{"compound": "Sr3LaPt8", "space_group": "R3m, no. 160", "method": "r2SCAN meta-GGA", "ρλ along the worst axis [×10⁻¹⁶ Ω m²]": 12.2}